DFT results

Q: What does r²SCAN+rVV10 give for C4H12B10O4 (P-1)?
A: The effective mass of electrons in the [1−1−1] direction is 0.85 m₀, the electron effective mass at 10° from [11−1] is 6.3 m₀ and the electron effective mass at 14° from [1−11] is 11 m₀.

Q: What does r²SCAN+rVV10 give for C15H8Br2O3 (P-1)?
A: The conduction-band effective mass at 6° from the a axis is 11 m₀ and the electron effective mass me* at 6° from c is 36 m₀.

Task: estimate the r²SCAN result for ScCu2YO4 (P-3m1).
Answer: mn* parallel to the (001) plane 0.97 m₀ and electron effective mass along [001] 1.5 m₀

Q: What does r²SCAN give for Bi2Si2O7 (C2/m)?
A: The electron effective mass along the b axis is 0.56 m₀, the conduction-band effective mass at 36° from the a axis is 0.62 m₀ and the me* at 36° from the ab-plane normal is 1.7 m₀.

Q: What does r²SCAN+rVV10 give for Cs5SiP3 (Pnma)?
A: The electron effective mass along the b axis is 1.0 m₀, the electron effective mass along the a axis is 1.4 m₀ and the electron effective mass along [001] is 10 m₀.

Q: What does r²SCAN give for BiPO4 (P21/m)?
A: The me* at 6° from the ab-plane normal is 0.44 m₀, the conduction-band effective mass at 6° from the a axis is 0.63 m₀ and the electron effective mass along the b axis is 1.5 m₀.

Task: estimate the r²SCAN result for YRb3F6 (I4/mmm).
Answer: mn* parallel to the (001) plane 0.55 m₀ and electron effective mass along [001] 0.68 m₀

Task: estimate the r²SCAN+rVV10 result for BiCa4AsBr2 (P2/m).
Answer: electron effective mass along the b axis 0.29 m₀, electron effective mass at 5° from [101] 0.45 m₀ and electron effective mass at 6° from [10−1] 0.63 m₀

Q: What does r²SCAN+rVV10 give for SnZnAg2Te4 (I-4)?
A: The mn* parallel to the (001) plane is 0.091 m₀ and the electron effective mass along [001] is 0.081 m₀.

Q: What does r²SCAN give for Ag5PmBa2S6 (C2/m)?
A: The electron effective mass along the b axis is 0.34 m₀, the conduction-band effective mass at 15° from the a axis is 0.61 m₀ and the me* at 15° from the ab-plane normal is 2.5 m₀.

Q: What does r²SCAN+U give for Mo3Fe2NaO12 (P-1)?
A: The conduction-band effective mass at 3° from the a axis is 3.6 m₀ and the effective mass of electrons (10° from the normal to the a–c plane) is 40 m₀.

Q: What does r²SCAN give for TaRuCuO6 (P4_2nm)?
A: The mn* parallel to the (001) plane is 2.5 m₀ and the electron effective mass along [001] is 3.7 m₀.